First-principles data

Crystal	Symmetry	Case	Functional	Remark	Ionization potential [eV]
monoclinic TiRb2Br4I2(010)	C2/m, #12	7.5 Å film	N12-SX	-	6.68
monoclinic HgAgRbSe2(010)	C2/m, #12	4.4 Å film	LDA	-	4.86
monoclinic Bi3SbGa2Te9	Cm, #8	sheet, 1 layer	HSE03	doubtful	5.19
trigonal ZnAuLaAs2(11-20)	P3m1, #156	8.6 Å film	r²SCAN	-	3.96
monoclinic SnGeSSe3	P21/m, #11	sheet, 1 layer	HSE12s	-	6.43
RbKBrI	P4/mmm	(110) surface, 13.8 Å film	LDA	-	6.00
SrTcO3	C2/m	(100) surface, 12.2 Å film	r²SCAN	-	3.60
monoclinic Ga2InBAs4(010)	Cm, #8	3.9 Å film	HSE	-	5.74
rhombohedral Zn3Hg2Se2Te3(11-20)	R3m, #160	6.5 Å film	LDA	-	5.43
orthorhombic HgBeS2(010)	Pmn21, #31	15.3 Å film	LDA	-	5.72
KCuO2	-	(100) film, about 9 Å thick, with Cs for the outermost K	HSE	-	4.62
tetragonal Zn2Hg2MgSe5(100)	I-4m2, #119	4.2 Å film	HSE	-	6.11
YCuS2	Pnma	(100) surface, 13.3 Å film	r²SCAN	-	5.58
orthorhombic GaInAsSb(110)	P2221, #17	4.3 Å film	r²SCAN	-	5.23
monoclinic AlGa2As3(100)	C2, #5	12.0 Å film	GGA-PBEsol	-	5.07
Pb3Sn2Se4Te	R3m	(11-20) surface, 8.6 Å film	r2SCAN+rVV10	-	4.67
PoGa2Se4	I4/m	(100) surface, 7.5 Å film	r²SCAN	-	5.83
KScSe2	R3m	(11-20) surface, 5.9 Å film	HSE12s	-	4.82
orthorhombic SnZrS2Se2	Pmn21, #31	sheet, 1 layer	HISS	doubtful	7.00
ZrS2	-	sheet	LDA+U	-	6.64
SnZrS4	-	point defect S_Sn^× in a sheet, 36-atom cell	LDA	doubtful	6.69
monoclinic KAsF6(010)	C2/m, #12	11.5 Å film	r2SCAN+D4	-	9.91
InGa5TeSe5	-	sheet	r²SCAN	doubtful	5.87
monoclinic Pd2SeS3	Pc, #7	sheet, 1 layer	rVV10	-	5.48
monoclinic In2BiSbTe6	Pm, #6	sheet, 1 layer	rVV10	doubtful	5.19
NaC	Immm	(010) surface, 16.2 Å film	HLE17	-	6.38
Pt3SeS5	Cm	sheet, 2 layers	r2SCAN+D3(BJ)	doubtful	5.62
rhombohedral AlAuS2(11-20)	R-3m, #166	12.3 Å film	TASK	-	6.12
ScOCl	-	point defect I_Cl in a sheet, 1 in 8	HISS	doubtful	8.23
orthorhombic TaZrN3(001)	Pnma, #62	12.0 Å film	GGA-PBEsol	-	5.05
trigonal HgCd2SSe2(11-20)	P3m1, #156	8.5 Å film	GGA-PBEsol	-	5.64
rhombohedral ZrSrPI(11-20)	R3m, #160	8.1 Å film	GGA-PBEsol	-	2.44